First-principles data

the aqueous oxidation of the Si-H bond of Si-H at a corner of a ten-atom cage cut from silicon and capped with H, as on a (111) face (a cluster model of silicon) by H2O2 with HF, 3 further explicit waters, etchant at 1 mol/L, its parts already together, one-step oxidation by ωB97M-V/SMD//B3LYP-D4 (remark: this method missed its lab check) -> Gibbs free energy of association of the separated reactants into the reactant complex at 25 °C 25.8 kJ mol⁻¹, G(TS) − G(separated reactants) at 25 °C for the step that forms Si–O and H–O, breaks Si–H and O–O and transfers 4 H 144.7 kJ mol⁻¹, G(product complex) − G(separated reactants) at 25 °C -383.9 kJ mol⁻¹